PBE0-D3(BJ)/SMD//B3LYP-D4 with 12 explicit outer waters predicts that the reaction of the [Fe(C$_{3}$H$_{2}$O$_{4}$)(H$_{2}$O)$_{4}$]⁺ cation with the C$_{3}$H$_{2}$O$_{4}$²⁻ dianion in water to produce [Fe(C$_{3}$H$_{2}$O$_{4}$)$_{2}$(H$_{2}$O)$_{2}$]⁻ plus 2 H$_{2}$O (ligand, in any protonation state: malonate) (remark: the same calculation in ωB97M-V/SMD missed its lab check; the method's mean absolute error on like measurements is 2.2 log units) has a log K for binding at 25 °C of 8.2. scalar-relativistic r2SCAN predicts that a pair of neutral Be and Ta atoms in vacuum (lowest-energy spin-unrestricted solution found) has a difference between the numbers of majority- and minority-spin electrons at 0.15 Å of 3, a difference between the numbers of majority- and minority-spin electrons at 0.2 Å of 3, a difference between the numbers of majority- and minority-spin electrons at 0.25 Å of 3, a difference between the numbers of majority- and minority-spin electrons at 0.3 Å of 3, a difference between the numbers of majority- and minority-spin electrons at 0.35 Å of 1 and a difference between the numbers of majority- and minority-spin electrons at 0.4 Å of 1. harmonic transition-state theory on RPBE//rev-vdW-DF2 gives the reaction Rh(Me-amd)(CO)2* + O* → Rh(CO)2* + CH3NC(CH3)(O)NCH3* on Rh(111) (Me-amd: N,N'-dimethylacetamidinate) (remark: only an estimate, as no saddle converged) a log10 of the forward reaction rate per site in s⁻¹ at unit coverages and 200 °C of -6.5, a log10 of the forward reaction rate per site in s⁻¹ at unit coverages and 300 °C of -3.2, a log10 of the forward reaction rate per site in s⁻¹ at unit coverages and 400 °C of -0.9 and a common logarithm of the rate constant of the back reaction in s⁻¹ per site, at 300 °C and unit coverages of 7.2. HSE06 ΔSCF on r2SCAN+rVV10 geometries gives a C atom (in a molecule with no bond to the surface; bonded to 3 H and O; one of 3 alike) of intact adsorbed Si(nPr)(OMe)3 on amorphous SiO$_{2}$ with a surface Si-CH$_{3}$ density of 4.1 nm⁻² (0.69 nm⁻² coverage) (remark: not checked against measurements; one small patch, and a learned potential made the glass) a core-level C 1s binding-energy shift (relative to C bonded to 3 H and O in gaseous Si(nPr)(OMe)3) of -0.67 eV. r2SCAN-D4//ωB97X-D3(BJ) gives the gas-phase ion-pair formation e⁻ + GeEt → Ge⁻ + C2H5⁺ + e⁻ (remark: not checked against measurements) a thermodynamic threshold energy at 0 K of 9.15 eV. GGA-PBEsol gives t-ZrO$_{2}$ (space group P42/nmc) co-doped with 3.12% Ga and 3.12% Sc on cation sites plus 1.56% compensating V_O per O site (0 GPa, Zr$_{30}$GaScO$_{63}$ quasirandom supercell, single configuration) (remark: the same calculation in r2SCAN+rVV10 missed its lab check) a ΔE relative to the polar Pca2_1 phase of 2.5 meV per formula unit. scalar-relativistic r2SCAN gives a pair of neutral Ru and Xe atoms in vacuum (lowest-energy state found, classical scattering from the repulsive branch, Xe incident on Ru at rest, as a function of laboratory energy) (remark: not checked against measurements) a nuclear stopping cross section per target atom at a projectile energy of 230 eV of 620 eV Å², a nuclear stopping cross section per target atom at a projectile energy of 690 eV of 1200 eV Å², a nuclear stopping cross section per target atom at a projectile energy of 2299 eV of 2230 eV Å² and a nuclear stopping cross section per target atom at a projectile energy of 6897 eV of 3640 eV Å². r2SCAN + Boltzmann transport with electron-phonon scattering predicts that B2 PdCu in Pm-3m (remark: this method missed its lab check) has a phonon-limited electrical resistivity at 295 K of 3.76 micro-ohm cm and a λ$_{mfp}$ at 295 K, from ρλ/ρ$_{e}$-ph of 26.1 nm. B3LYP-D4/C-PCM with no outer waters predicts that [Cr(C$_{3}$H$_{4}$N$_{2}$)(OH)(H$_{2}$O)$_{4}$]²⁺(aq) (octahedral, quartet, ligand bound by 1 ring N, protonated at ring N; ligand, in any protonation state: imidazole) has an O–H distance for the bond involving the most positive hydrogen atom of 0.973 Å, a zero-point vibrational energy of 494.2 kJ mol⁻¹ and a coordination number of chromium of 6. HSE06+D3(BJ) gives an O vacancy near the interface of amorphous HfO$_{2}$ on single-layer MoS$_{2}$ (d = 3.1 Å from interface 1 into a-HfO$_{2}$, local coordination 3 × Hf) (remark: one site in one model; one charge is only metastable; a lower structure may be missing; this method missed its lab check) a vertical level above valence band of monolayer MoS2 (charge +1 to +2) of 1.03 eV, an E$_{rel}$ (q: +1 → +2, after the vertical transition) of 1.10 eV and a ΔQ (+2/+1) of 5.5 amu^½ Å. r2SCAN meta-GGA predicts that Zr at the Cu(111)/β-Si$_{3}$N$_{4}$(0001) coincidence interface (preferred interstitial site, one solute in every 0.50 nm², 9:1 surface cells coincident, 0° twist, Si$_{3}$N$_{4}$ lattice strained by -0.3% and -0.3%) (remark: not checked against measurements; an idealized interface, with no sites tried inside the Si3N4) has a segregation energy relative to a substitutional site in bulk Cu (negative = favorable segregation) of -1.08 eV. transition-state theory on r2SCAN+rVV10 gives the etch step (*Si)3Si(OH) + HF(g) → (*Si)2SiF(OH) + *SiH (HF breaking the Si-Si back bond) on H/Si(111) at a coverage of one H on every top-layer Si atom (1.15 nm² surface cell) (remark: this method missed its lab check on barriers) a log base 10 of the number of barrier crossings per second per open site from the gas at 25 °C and 1 Torr of -19.7, a log base 10 of the number of barrier crossings per second per open site from the gas at 250 °C and 1 Torr of -10.1, a log base 10 of the number of barrier crossings per second per open site from the gas at 600 °C and 1 Torr of -4.9, a log base 10 of the per-second reaction rate constant of the adsorbed species at 25 °C of -17.3, a log base 10 of the per-second reaction rate constant of the adsorbed species at 250 °C of -4.9 and a log base 10 of the per-second reaction rate constant of the adsorbed species at 600 °C of 1.7. rev-vdW-DF2//r2SCAN+rVV10 predicts that O$_{2}$ on OH/H-terminated Ge(100)-(2×1), one of each per dimer, with the OH groups all on one side of the dimer row (adsorbed without dissociation, 0.78/nm²) (remark: not checked against measurements; at best metastable, as a reacted form is lower in r2SCAN+rVV10; a bond of the surface opens) has an energy of adsorption, negative when adsorption is favorable of -0.97 eV. LDA on r2SCAN geometries predicts that the intrinsic stacking fault on (111) in cubic ZnTe in F-43m has a potential energy offset for electrons across the fault, cation-face side minus anion-face side of -0.029 eV. ωB97M-V/SMD//B3LYP-D4 gives the aqueous cleavage of the Si-Si bond of Si(SiH3)(OH)F-SiH3 (a cluster model of silicon) by F⁻ (3 further explicit waters, etchant at 1 mol/L, associative path) (remark: this method missed its lab check) an E$_{el}$(product complex) − E$_{el}$(separated reactants) of -183.3 kJ mol⁻¹. scalar-relativistic Hartree-Fock gives a pair of neutral K and Y atoms in vacuum (lowest electronic state found, relative to the separated-atom limit) (remark: not checked against measurements) an interatomic potential energy U(r) at r = 0.6 Å of 793.0 eV, an interatomic potential energy U(r) at r = 0.7 Å of 501.6 eV, an interatomic potential energy U(r) at r = 0.8 Å of 327.4 eV, an interatomic potential energy U(r) at r = 0.9 Å of 215.9 eV, an interatomic potential energy U(r) at r = 1 Å of 145.1 eV and an interatomic potential energy U(r) at r = 1.1 Å of 100.4 eV.